DFT results

Formula & Symmetry & experiment & Theory & ΔHf [eV/atom] \\
\hline
Hf3N4Y2 & P-3m1 & - & r2SCAN meta-GGA & -1.76 \\
HgO4Te & C2/c & - & HSE06 hybrid DFT & -0.70 \\
Cd2Se3Zn & Imm2 & - & r2SCAN+rVV10 & -0.75 \\
CuGaMg2S4 & I-42m & - & r2SCAN+rVV10 & -1.16 \\
Ga2Mg2S3Te2 & P-3m1 & - & r2SCAN+rVV10 & -1.03 \\
AuCa4Rh & C2/c & - & r2SCAN meta-GGA & -0.52 \\
Ti3C2 & R-3m & - & r2SCAN meta-GGA & -0.85 \\
Fe4O3F5 & Cmcm & - & r2SCAN+U & -2.19 \\
CdMgSe4Zn2 & I-42m & - & r2SCAN+rVV10 & -0.94 \\
O5Sc6 & C2/m & - & r2SCAN meta-GGA & -2.85 \\
AlCeNi2 & P6_3/mmc & - & r2SCAN meta-GGA & -0.49 \\
B33 AlZr & - & formation enthalpy -85 kJ/mol, or -0.44 eV/atom & r2SCAN meta-GGA & -0.52 \\
Ru2W & Cmcm & - & r2SCAN+rVV10 & 0.06 \\
S3SiY4 & I4/mmm & - & r2SCAN meta-GGA & -2.00 \\
Mn5VO8 & C2/m & - & r2SCAN+U & -2.15 \\
SbTe4Y5 & I4/mmm & - & r2SCAN+rVV10 & -1.54 \\